Within rev-vdW-DF2, CaWON2 in No. 145 is found to have a ρ_calc of 7.33 g/cm3 and a ΔE vs. competing phases of 8 meV per atom. a Li2CuSb(110) slab in No. 216 was studied in r2SCAN, where its VBM depth below vacuum equals 3.38 eV.